First-principles data

r²SCAN predicts that an O atom (bonded to 3 In and 1 Zn; 3.05 Å from the defect) at an O vacancy holding one H (charge +1; as H on metal; the missing O was bonded to 2 In and 2 Zn; nearest metals Zn at 1.7 Å, Zn at 2.0 Å, In at 2.1 Å, In at 3.0 Å and In at 3.5 Å) in a-InGaZnO4 (cooling rate 270 K/ps) (remark: not checked against measurements; a learned potential made the glass; without the cell's charged background, about 0.2 eV higher per unit of positive charge; with the core hole its sign may differ) has an initial-state O 1s binding-energy shift (relative to its element's mean in the defect-free film) of 0.15 eV and an initial-state O 1s binding-energy shift (relative to the same atom without the defect) of -0.02 eV.